DFT results

compound  symmetry  case  theory  remark  electron affinity (EA) [eV]  experimental value
Sc2Se3  P21/m  (010) surface, 13.3 Å film  GGA-PBEsol  -  4.58  -
GdAlO3 perovskite  Pnma  (100) surface, 5.3 Å film  GGA-PBEsol  -  2.67  -
Mg2Zn3SSe4  Cm  (010) slab, thickness t = 6.0 Å  HSEsol  -  3.25  -
tin(II) sulfide  I4/m  (110) slab, thickness t = 11.8 Å  MS-PBEl  -  3.71  SnS (Pnma): electron affinity = 3.65 eV (single crystal, 300 K, XPS and IPES)
MgPb3S2Se2  R3m  (11-20) slab, thickness t = 8.2 Å  r²SCAN  -  3.15  -
GaAl2N3  C2/m  (100) slab, thickness t = 12.3 Å  HSEsol  -  2.21  -
Ca2CdAsBi  Cmc21  (010) slab, thickness t = 8.1 Å  r²SCAN  -  2.19  -
ZnInPS  R3m  (11-20) slab, thickness t = 12.0 Å  r²SCAN  -  3.81  -
indium(III) bromide  C2/m  two-dimensional (2D) nanosheet, 1-layer  r²SCAN  -  4.06  -
Al4PAs3  P3m1  (11-20) slab, thickness t = 4.0 Å  LDA  -  3.78  -
Pb3Sn2S3Se2  I4mm  (110) slab, thickness t = 8.9 Å  HSE06  -  3.32  -
monoclinic yttria  C2/m  (001) slab, thickness t = 14.0 Å  HSE06  -  1.28  Y2O3 (Ia-3): electron affinity = 1.84 eV
La2ZnPtO6  R-3  (11-20) slab, thickness t = 5.7 Å  GGA-PBEsol  -  5.15  -
BaCaSn  Pnma  (010) slab, thickness t = 10.5 Å  MS1  -  2.28  -
RbLiSnCl6  P312  (11-20) slab, thickness t = 9.7 Å  r²SCAN+D3(BJ)  -  5.08  -
uranyl difluoride  R-3m  two-dimensional (2D) nanosheet, 3-layer-thick film  SOGGA  -  6.28  -
Ba3In2As4  C2/m  (010) slab, thickness t = 8.8 Å  r²SCAN  -  3.13  -
PtSSe  -  sheet  HSE06  -  4.29  -
Ba2CN2I2  C2/m  (010) slab, thickness t = 4.7 Å  HISS  -  1.74  -
potassium manganese chloride  P4/mbm  (100) slab, thickness t = 6.9 Å  HSE06  not the ground state  2.03  -
lithium chloride  P42/mnm  (001) slab, thickness t = 11.8 Å  r²SCAN  -  1.19  -
AuSn4Sb3  Pmn21  (110) slab, thickness t = 12.0 Å  GGA-PBEsol  -  4.33  -
CdSnS2  P63mc  (11-20) slab, thickness t = 6.0 Å  GGA-PBEsol  -  3.51  -
vacancy-ordered double perovskite potassium hexachlorotitanate  Fm-3m  (111) slab, thickness t = 22.5 Å  HSE06  -  4.13  -